Calculated properties

HSE06 run on orthorhombic CaAu2SiTe4 (space group I222, no. 23) finished: ε∞ = 8.14, optical index n = 2.85, birefringence magnitude = 0.515, normal-incidence reflectivity from ε∞ = 0.231, electronic polarizability = 41.1 Å³ per formula unit
HSE06 run on CsUO2(NO3)3 (space group R-3c) finished: ε∞ = 2.33, optical index n = 1.53, birefringence magnitude = 0.143, normal-incidence reflectivity from ε∞ = 0.044, electronic polarizability = 19.4 Å³ per formula unit
r2SCAN and r2SCAN+rVV10 run on orthorhombic Sr3AlSb3 (space group Cmce, no. 64) finished: ε∞ = 9.01, lattice contribution to the static dielectric constant = 6.67, optical index n = 3.00, birefringence magnitude = 0.128, normal-incidence reflectivity from ε∞ = 0.250, electronic polarizability = 41.4 Å³ per formula unit
HSE06 run on monoclinic Hf2(AsO4)2(SO4) (space group Cc, no. 9) finished: ε∞ = 2.66, optical index n = 1.63, birefringence magnitude = 0.024, normal-incidence reflectivity from ε∞ = 0.058, electronic polarizability = 23.5 Å³ per formula unit
HSE06 run on tetragonal TaVO5 (space group P4/n, no. 85) finished: ε∞ = 4.60, optical index n = 2.14, birefringence magnitude = 0.199, normal-incidence reflectivity from ε∞ = 0.132, electronic polarizability = 11.8 Å³ per formula unit
HSE06 run on orthorhombic Bi2ZnB2O7 (space group Pba2, no. 32) finished: ε∞ = 4.07, optical index n = 2.02, birefringence magnitude = 0.066, normal-incidence reflectivity from ε∞ = 0.114, electronic polarizability = 17.6 Å³ per formula unit
HSE06 run on rhombohedral Na2Hf(OH)6 (space group R-3, no. 148) finished: ε∞ = 2.50, optical index n = 1.58, birefringence magnitude = 0.022, normal-incidence reflectivity from ε∞ = 0.051, electronic polarizability = 11.3 Å³ per formula unit
HSE06 run on monoclinic K2Ba3Cu2Sb2S10 (space group C2/m, no. 12) finished: ε∞ = 5.30, optical index n = 2.30, birefringence magnitude = 0.277, normal-incidence reflectivity from ε∞ = 0.156, electronic polarizability = 66.9 Å³ per formula unit
HSE06 run on tetragonal HgZnS2 (space group I-42d, no. 122) finished: ε∞ = 6.34, optical index n = 2.52, birefringence magnitude = 0.035, normal-incidence reflectivity from ε∞ = 0.186, electronic polarizability = 13.8 Å³ per formula unit
HSE06 run on Ba2FeScO6 (space group Fm-3m) finished: ε∞ = 6.32, optical index n = 2.51, birefringence magnitude = 0.000, normal-incidence reflectivity from ε∞ = 0.186, electronic polarizability = 19.6 Å³ per formula unit
HSE06 run on tetragonal YScV2O8 (space group I-4m2, no. 119) finished: ε∞ = 4.04, optical index n = 2.01, birefringence magnitude = 0.187, normal-incidence reflectivity from ε∞ = 0.113, electronic polarizability = 18.1 Å³ per formula unit
r2SCAN run on orthorhombic CaTi3O7 (space group Pnma, no. 62) finished: ε∞ = 3.73, lattice contribution to the static dielectric constant = 6.23, optical index n = 1.93, birefringence magnitude = 0.042, normal-incidence reflectivity from ε∞ = 0.101, electronic polarizability = 16.6 Å³ per formula unit
r2SCAN and r2SCAN+rVV10 run on SrGaAlSe4 (space group P4/nbm) finished: ε∞ = 5.48, lattice contribution to the static dielectric constant = 3.79, optical index n = 2.34, birefringence magnitude = 0.250, normal-incidence reflectivity from ε∞ = 0.161, electronic polarizability = 26.5 Å³ per formula unit
HSE06 run on Sc2GeS4 (space group Pnma) finished: ε∞ = 7.48, optical index n = 2.74, birefringence magnitude = 0.152, normal-incidence reflectivity from ε∞ = 0.216, electronic polarizability = 24.2 Å³ per formula unit
HSE06 run on monoclinic BaMn3(P2O7)2 (space group P2_1/c, no. 14) finished: ε∞ = 2.78, optical index n = 1.67, birefringence magnitude = 0.027, normal-incidence reflectivity from ε∞ = 0.063, electronic polarizability = 25.0 Å³ per formula unit
HSE06 run on brownmillerite Ba2In2O5 finished: ε∞ = 3.87, optical index n = 1.97, birefringence magnitude = 0.071, normal-incidence reflectivity from ε∞ = 0.106, electronic polarizability = 17.9 Å³ per formula unit